| formula | space group | system | functional | remark | isotropic ⁶⁹Ga hyperfine coupling a [MHz] | axial ⁶⁹Ga hyperfine coupling b (A∥ = a + 2b) [MHz] |
|---|---|---|---|---|---|---|
| wurtzite gallium mononitride | #186 | substitutional platinum on the gallium site, charge 0, spin 3/2, about C3v symmetry, nucleus: Ga with 4 N at 1.94 to 1.95 Å, 3.22 Å from the atom with the most spin, mean of 3 alike | PBEsol on HSE06 geometries | the isotropic part lacks core polarization | 1.18 | 1.03 |
| beta-gallium sesquioxide | - | gallium vacancy, charge -2, spin 1/2, on the Ga site with 4 O at a mean 1.84 Å, about Cs symmetry, nucleus: Ga with 6 O at 1.87 to 2.21 Å, part of the defect, 6.55 Å from the atom with the most spin | r2SCAN on HSE06 geometries | the state is in doubt; the isotropic part lacks core polarization; in a test radical the isotropic part was over 25% off the all-electron value | -1.27 | 0.09 |
| monoclinic InGaZnO$_4$ (indium gallium zinc oxide) | #10 | fluorine interstitial defect paired with substitutional tin on the gallium site, Ga and Zn ordered in rows, charge +1, spin 1/2, about Cs symmetry, nucleus: Ga with 5 O at 1.90 to 2.01 Å, 2.01 Å from the atom with the most spin | HSE06 | the isotropic part lacks core polarization | -119 | -2.86 |